Calculated properties

At the r²SCAN level, TiRhPtCu (Pmmm) shows a ρλ figure of merit along the worst transport axis of 35.6 ×10⁻¹⁶ Ω m². According to r2SCAN+rVV10, CsCuCl2F (Fmmm) has an effective mass of electrons along the crystallographic a axis of 0.29 m_0 and an effective mass of electrons along the crystallographic b axis of 17 m_0. At the r²SCAN level, Bi25VO40 (C2) shows a V–O nearest-neighbor distance of 1.72 Å and a Bi–O nearest-neighbor distance of 2.06 Å. According to r²SCAN, Ru4Al3Ge (Pmmm) has a formation energy of -0.6 eV/atom.